LiGa3 (Pm-3m) by PBEsol => volume 15.9 Å³ per atom